DFT results

Sn on Si's site near the interface of SiO2 on the polar faces of 4H-SiC, 1.2 Å into the amorphous SiO2 from interface 2, the C face, (000-1), of 4H-SiC against SiO2, at a site bonded to 1 C + 3 O by HSE06 (remark: one site in one model; its depth differs with its charge) → total spin magnetic moment (q = -2) 0.00 μB, length of the shortest bond formed by the Sn atom, with O, charge state -2 2.001 Å, net atomic charge on the Sn atom from IAO population analysis, charge state -2 0.93 e